tetragonal GeO<sub>2</sub>, substitutional yttrium on the germanium site, charge +1, spin 1, about C2v symmetry, nucleus: Ge with 6 O at 1.83 to 1.98 Å, 1.98 Å from the atom with the most spin, mean of 2 alike by HSE06 → ⁷³Ge NQCC (eQV_zz/h) 19.1 MHz, asymmetry of the EFG tensor 0.85, spin-up minus spin-down electron count in the atom's Voronoi cell -0.008 electrons, s-projected spin magnetization within the atom's PAW sphere -0.003 electrons, p-orbital spin population in the atom's PAW sphere -0.007 electrons, d contribution to the site's PAW-sphere spin magnetisation -0.002 electrons